{"compound": "PbSiTeO6", "space_group": "P312", "system": "on the lattice of PbGeTeO6", "method": "r2SCAN meta-GGA", "calculated band gap [eV]": 2.55}